{"formula": "bixbyite indium(III) oxide", "case": "substitutional Al impurity at the In site paired with a substitutional Mg impurity at the In site", "xc": "HSE", "net spin moment (charge 0) [μB]": 1, "net spin moment (charge -1) [μB]": 0}
{"formula": "sinoite (disilicon dinitride oxide)", "case": "O-on-N antisite paired with an O-on-N antisite", "xc": "HSE", "net spin moment (charge +2) [μB]": 0, "net spin moment (charge -2) [μB]": 0}
{"formula": "Bi4Se3S3", "sg": "Pmc21", "case": "interstitial H", "xc": "HSE", "remark": "further charges may be stable", "transition level above valence band (+1/-1) [eV]": 1.59, "transition level below conduction band (+1/-1) [eV]": 0.09}
{"formula": "(100) Zr5BN4 surface", "sg": "I4/m", "case": "outermost layer ZrN, subsurface ZrB and, on the other side, outermost layer ZrN, subsurface ZrN, ZrN and ZrB", "xc": "r²SCAN", "mean surface energy [J/m²]": 2.03, "mean tensile surface stress averaged over directions [N/m]": 1.2}
{"formula": "Ba2Y2O5", "sg": "C2/m", "case": "substitutional N impurity at the O site, site 4i at 0.34 0 0.62", "xc": "r2SCAN with HSE06 band edges", "emission width at 300 K (electron capture at charge 0) [eV]": 0.59}
{"formula": "Ti2SbTe2", "sg": "R-3m", "xc": "r2SCAN+rVV10", "exfoliation energy [meV/Å²]": 25.2, "exfoliation energy [meV/atom]": 64, "layer states at Fermi level [per eV per atom]": 0.64, "layer work function [eV]": 4.91, "layer thickness between outermost nuclei [Å]": 6.71}
{"formula": "CuScHfS4", "sg": "Imma", "case": "substitutional F impurity at the S site, site 8i at 0.24 0.25 0.01, in the growth that favours it most", "xc": "r2SCAN with HSE06 band edges", "remark": "further charges may be stable", "formation energy with Fermi level in mid gap [eV]": 0.36}
{"formula": "K4Er3ScO8", "sg": "R-3m", "case": "substitutional Cr impurity at the Sc site", "xc": "DD-RSH-CAM", "remark": "4f levels left out", "transition level above valence band (-1/-2) [eV]": 7.15, "transition level below conduction band (-1/-2) [eV]": 0.16}
{"formula": "(001) CeIr2Si surface", "sg": "I4_1/amd", "case": "outermost layer Ir, subsurface Ce", "xc": "r²SCAN", "tensile surface stress averaged over directions [N/m]": 1.9}
{"formula": "(001) CsSmSiS4 surface", "sg": "P2_12_12_1", "case": "outermost layer Cs, subsurface S, from the bulk band edges", "xc": "r2SCAN+rVV10", "remark": "4f levels left out", "electron affinity [eV]": 0.89}
{"formula": "(01-1) γ-copper molybdate surface", "case": "outermost layer 3 O, subsurface 3 Mo, from the bulk band edges", "xc": "r²SCAN", "electron affinity [eV]": 6.40}
{"formula": "NaVO2F2", "sg": "P2_1", "case": "O-on-F antisite, site 2a at 0.12 1.0 0.89", "xc": "r2SCAN with HSE06 band edges", "emission width at 300 K (electron capture at charge 0) [eV]": 0.78}
{"formula": "NiGa5", "sg": "I4/mcm", "case": "Ga and Ni on each other's sites, charge: 0", "xc": "r²SCAN", "energy to exchange two nearby atoms [eV]": 1.42}
{"formula": "K3AsS4", "sg": "Pnma", "case": "(001) surface, ending in half a plane of S over 2 K, KS, 2 S, As, As, 2 S, KS, 2 K and 2 S, from the bulk band edges", "xc": "HSE", "ionization energy [eV]": 5.18}
{"formula": "IGZO", "sg": "P2/m", "case": "In vacancy paired with an interstitial H atom, an ordered alloy", "xc": "PBE0", "transition level above valence band (-1/-2) [eV]": 1.63}
{"formula": "In4AsP3", "sg": "Amm2", "case": "In vacancy, site 2a at 0 0 0, in the growth that favours it most", "xc": "r2SCAN+rVV10 with HSE06 band edges", "remark": "further charges may be stable", "formation energy with Fermi level at valence band top (charge +1) [eV]": 1.79, "formation energy with Fermi level at valence band top (charge 0) [eV]": 2.76, "formation energy with Fermi level at valence band top (charge -1) [eV]": 3.76, "formation energy with Fermi level at valence band top (charge -2) [eV]": 4.52, "formation energy with Fermi level at valence band top (charge -3) [eV]": 5.27}
{"formula": "diamond-cubic Ge", "sg": "Fd-3m", "case": "Ga on Ge's site next to Ga on Ge's site", "xc": "HSE", "remark": "Ga_Ge–Ga_Ge(0) may not be converged", "net spin moment (charge 0) [μB]": 0}
{"formula": "NaZnP", "sg": "P4/nmm", "case": "Zn-on-P antisite", "xc": "r2SCAN with HSE06 band edges", "unpaired electrons (charge +2)": 1, "unpaired electrons (charge 0)": 1, "unpaired electrons (charge -2)": 1, "unpaired electrons (charge -3)": 0.00}
{"formula": "Ge2TeSe", "sg": "R3m", "case": "F on Te's site", "xc": "DD-RSH-CAM", "transition level above valence band (0/-1) [eV]": 0.01, "transition level below conduction band (0/-1) [eV]": 0.35}
{"formula": "zincite (zinc oxide)", "case": "substitutional Cu impurity at the Zn site paired with the Zn vacancy", "xc": "r²SCAN", "binding energy (positive if they attract) (Cu_Zn(0) + v_Zn(+1) → Cu_Zn–v_Zn(+1)) [eV]": 0.65, "binding energy (positive if they attract) (Cu_Zn(0) + v_Zn(0) → Cu_Zn–v_Zn(0)) [eV]": 0.60, "binding energy (positive if they attract) (Cu_Zn(0) + v_Zn(-1) → Cu_Zn–v_Zn(-1)) [eV]": 0.57, "binding energy (positive if they attract) (Cu_Zn(0) + v_Zn(-2) → Cu_Zn–v_Zn(-2)) [eV]": 0.31}
{"formula": "MgCdO2", "sg": "R-3m", "case": "Mg self-interstitial", "xc": "r2SCAN with HSE06 band edges", "remark": "further charges may be stable", "unpaired electrons (charge +2)": 0.00, "unpaired electrons (charge +1)": 1}
{"formula": "Sr2MgPt", "sg": "R3m", "xc": "r2SCAN+rVV10", "nearest neighbours (Mg–Pt) [Å]": 2.61, "nearest neighbours (Sr–Pt) [Å]": 3.32, "nearest neighbours (Sr–Mg) [Å]": 3.34}
{"formula": "Ni3Ge0.25Ga0.75", "sg": "Pm-3m", "case": "random solid solution", "xc": "r²SCAN", "mixing energy [meV/atom]": -0.1, "interaction parameter [eV per shared site]": -0.003, "net spin moment [μB/atom]": 0.21, "density [g/cm³]": 9.24, "volume above Vegard's law [%]": 0.1}
{"formula": "Ca4PdN2", "sg": "Cmcm", "case": "interstitial H, in the growth that favours it most", "xc": "r2SCAN with HSE06 band edges", "remark": "further charges may be stable", "formation energy with Fermi level at valence band top (charge +1) [eV]": -0.23, "formation energy with Fermi level at valence band top (charge -1) [eV]": 1.58}